- Ga3AlGe2O10 (Cm): TM (remark: doubtful: it includes the strain energy of another functional's geometry) enthalpy of formation -2.0 eV/atom
- Hf5Ti2C3N4 (R3m): DFT-HSE06 (remark: doubtful: it includes the strain energy of another functional's geometry) enthalpy of formation -1.5 eV/atom
- Ga5Co6Hf (Cmmm): PET-OMat-S (machine-learned potential) enthalpy of formation -0.3 eV/atom
- ScTe (P4/nmm): DFT (LDA) (remark: doubtful: it includes the strain energy of another functional's geometry) enthalpy of formation -1.2 eV/atom
- WTl2Br6 (I4/m): DFT-PBEsol enthalpy of formation -0.7 eV/atom
- Sc2S2BrI (Pmm2): SevenNet-0 (machine-learned potential) (remark: doubtful: it includes the strain energy of another functional's geometry) enthalpy of formation -1.8 eV/atom
- Sc4HfRu (P4/mmm): DFT-PBEsol enthalpy of formation -0.2 eV/atom
- KHI2 (I4/mcm): DFT-HSE06 enthalpy of formation -0.9 eV/atom
- TiTaSb (I4/mmm): PET-MAD-S 1.6 (machine-learned potential) enthalpy of formation -0.4 eV/atom
- AlAgSiTe4 (I-4): r2SCAN+D3(BJ) (remark: doubtful: it includes the strain energy of another functional's geometry) enthalpy of formation -0.3 eV/atom
- V2HgCdO6 (P1): HSE06+D3(BJ) enthalpy of formation -1.8 eV/atom
- PtPd3Zr2Si4 (C222): MACE-MPA-0 (machine-learned potential) enthalpy of formation -0.8 eV/atom
- Bi2PdCa6 (P-62m): DFT-HSE06 (remark: doubtful: it includes the strain energy of another functional's geometry) enthalpy of formation -0.7 eV/atom
- AlY4Cl5 (C2/m): DFT-HSE06 (remark: doubtful: it includes the strain energy of another functional's geometry) enthalpy of formation -1.7 eV/atom
- Al5Ni2Rh2Ir (R3m): DFT (LDA) enthalpy of formation -0.9 eV/atom
- SrCa2Ga (P4/mmm): DFT-PBEsol enthalpy of formation -0.2 eV/atom
- MoTa5Si8 (Amm2): DFT-r2SCAN enthalpy of formation -0.3 eV/atom
- AsP3 (Cm): r2SCAN+D3(BJ) enthalpy of formation 0.1 eV/atom
- potassium metathioborate (KBS2) (R-3c): r2SCAN+rVV10 (remark: doubtful: it includes the strain energy of another functional's geometry) enthalpy of formation -1.1 eV/atom
- Ga3AlMg2S4Se4 (P1): DFT-HSE06 enthalpy of formation -1.0 eV/atom
- TaYN2O (Pmc21): SevenNet-l3i5 (machine-learned potential) enthalpy of formation -2.0 eV/atom
- LuLa3BeS7 (P63): DFT-PBEsol enthalpy of formation -1.9 eV/atom
- Nb4TaHfB8 (C2/m): PET-OMat-S (machine-learned potential) enthalpy of formation -0.8 eV/atom
- Ni3Mn (P63/mmc): PET-OMat-S (machine-learned potential) enthalpy of formation -0.1 eV/atom
- Ga2In3Te3Se2 (I4/mmm): DFT-PBEsol enthalpy of formation -0.3 eV/atom
- Bi2AlIn (I-42d): DFT-r2SCAN enthalpy of formation 0.0 eV/atom
- V2Mn3CoSi2 (R3m): r2SCAN+rVV10 (remark: doubtful: it includes the strain energy of another functional's geometry) enthalpy of formation -0.5 eV/atom
- molybdenum(VI) oxide (MoO3) (P4/nmm): DFT-PBEsol enthalpy of formation -2.0 eV/atom; vs experiment: MoO3 (Pnma): formation enthalpy -756.1 kJ/mol (298 K)
- Bi4S2TeSeCl4 (Cm): rev-vdW-DF2 enthalpy of formation -0.7 eV/atom
- V3Pd6CuAg2 (Cmmm): BEEF-vdW enthalpy of formation -0.1 eV/atom
- Sc2InN (Cmcm): PET-OMAD-S (machine-learned potential) enthalpy of formation -1.3 eV/atom